low-density a-InGaZnO<sub>4</sub> (ρ = 5.24 g/cm³), In atom (neighbours O at 2.08, 2.11, 2.14, 2.20 and 2.32 Å; nearest metal Zn at 2.76 Å; 3.59 Å from the defect) at an O vacancy with one H 3.9 Å away (charge 0; as H on metal; the missing O was bonded to 1 In, 2 Ga and 1 Zn; the metals nearest to the vacant site are In at 2.0 Å, Zn at 2.3 Å, Zn at 2.4 Å, In at 2.6 Å and Zn at 3.5 Å)
functional: r2SCAN
remark: not checked against measurements; a learned potential made the glass; it may ionize in a larger cell; this method's Ga and In couplings were 30 to 70% too small in two measured radicals; the isotropic part lacks core polarization; this form is never the stable one in HSE06
isotropic hyperfine constant A<sub>iso</sub> of ¹¹⁵In: 315 MHz
A<sub>min</sub>(¹¹⁵In) (hyperfine principal value of smallest magnitude): 314 MHz
second-strongest principal hyperfine coupling to the indium-115 nucleus: 314 MHz
largest-magnitude principal value of the ¹¹⁵In hyperfine tensor: 317 MHz